First-principles data

[transition-state theory on rev-vdW-DF2//r²SCAN+rVV10 (no better than guessing on published processes)] bare Pt(111) versus amorphous SiO2 with 4.1 OH per nm², initial uptake of tricarbonyl(trimethylenemethane)ruthenium after the inhibitor acetylacetone (enol) (100 Pa; a full layer wherever it stays), precursor at 10 Pa (remark: this method missed its lab check on sticking probabilities; first steps on ideal surfaces, not a film's selectivity; one patch of a glass that a learned potential made; the limits are for a further step that takes 1 s or no time; the reference surface relaxed to a lower form; the slab has a lower form; this approach missed its lab check on selectivity; uptake on Pt(111) may be too high): lower limit of log10 of the uptake-rate ratio Pt(111)/SiO₂ at 250 °C = -10.6, lower limit of log10 of the uptake-rate ratio Pt(111)/SiO₂ at 350 °C = -8.9, upper limit of log10 of the uptake rate on Pt(111) over that on SiO₂ at 250 °C = -8.2, upper limit of log10 of the uptake rate on Pt(111) over that on SiO₂ at 350 °C = -4.9